According to rev-vdW-DF2, the band of the O-H stretch of weakly hydrogen-bonded OH bonded to Si (the lower in wavenumber of 2 such; one mode per cell) at the reacting site before the step O-H* + Si(nPr)Cl3 → O-Si(nPr)Cl2* + HCl on α-cristobalite SiO₂(101) with a single-silanol density of 4.9 nm⁻² (simulation cell of 1.6 nm²) has a mean length of the stretching bonds of 0.981 Å.